Simulation summary

Crystal & Symmetry & Case & Functional & γ$_{surf}$ [J/m2] \\
\hline
KZnAs & P6$_{3}$/mmc & (0001) surface plane & DFT-r2SCAN & 0.47 \\